crystal & space group & case & theory & remark & solute–vacancy binding energy (positive = attractive) [eV] \\
\hline
Mo2C & Pbcn & Fe migration by the vacancy mechanism, on Mo's site, paired with a vacancy of Mo, axes a < c < b & optB86b-vdW on r2SCAN geometries & not checked against measurements & 0.30 \\
OsAl & Pm-3m & Re migration by the vacancy mechanism, on Al's site, paired with a vacancy of Al & optB86b-vdW on r2SCAN geometries & not checked against measurements; in the lowest pair an atom of Os has filled the Al vacancy and left its own site empty & 0.42 \\
RuTi & Pm-3m & magnesium diffusing by the vacancy mechanism, substitutional on the Ru site, paired with V_Ru & RPBE on r2SCAN geometries & not checked against measurements & 0.06 \\
Ni2Al3 & P-3m1 & Au migration by the vacancy mechanism, on Al's site, paired with a vacancy of Al & optB86b-vdW on r2SCAN geometries & not checked against measurements; the host rearranges differently round the pair and the lone vacancy; in the lowest pair an atom of Ni has filled the Al vacancy and left its own site empty & 0.31 \\